First-principles data

| Compound | Symmetry | System | Theory | net Bader charge of gold [e] | Local magnetic moment on Au [Bohr magnetons] | Defect relaxation volume [Å3] | Closest Au-Si contact [angstrom] | Closest Au-Ti contact [angstrom] |
|---|---|---|---|---|---|---|---|---|
| orthorhombic titanium silicide TiSi2 | Cmcm | Au dopant on a Si site, most favorable crystallographically distinct site | DFT-r2SCAN | -1.19 | 0 | 5.5 | 2.52 | 2.77 |